DFT results

crystal & space group & case & method & remark & hole eff. mass (directional harmonic avg.) [mₑ] \\
\hline
Hf$_3$TiO$_8$ & Amm2, orthorhombic & - & DFT-r2SCAN & doubtful & 1.617 \\
SiGe & I$\bar{4}$m2, tetragonal & ε$_{biax}$ = -0.8% in the (001) plane & GLLB-SC & - & 0.163 \\